Calculated properties

Compound & Space group & Case & Functional & Result \\
\hline
ThNBr & P4/nmm & temperature: 300 & PBEsol & phonon thermal conductivity κ$_{ph}$ in the best heat-conducting direction at 300 K (Boltzmann transport, PBEsol functional) 9.96 W m⁻¹ K⁻¹; PBEsol lattice thermal conductivity along the least conductive direction at 300 K 1.25 W m⁻¹ K⁻¹; PBEsol ratio of κ$_{ph}$ along the most conductive direction to κ$_{ph}$ along the least conductive at 300 K 8.0; PBEsol-BTE mean phonon thermal conductivity at 300 K neglecting phonon-isotope scattering 7.10 W m⁻¹ K⁻¹; phonon ⟨Γ/ω⟩ at 300 K (PBEsol, BTE) 1.0 %; mean free path at which the normalised cumulative κ$_{ph}$ reaches 0.5 at 300 K in PBEsol BTE calculations 20.3 nm \\
antiperovskite Mg$_3$SbN & - & - & HSE06, on the structure from r2SCAN & ε$_∞$ (HSE06) 10.19 \\
LaICl$_2$ & P2$_1$/m & - & r2SCAN, of the electrons alone, at long wavelengths & birefringence δ 0.133; refraction index 2.074 \\
Ba$_3$Ho$_4$O$_9$ & R-3c & - & r²SCAN & direction-averaged CLTE at 300 K (full QHA with r2SCAN) 9.2 ppm/K; r²SCAN fraction of the positive part of CTE(300 K) compensated by modes with γ$_i$ < 0 3 % \\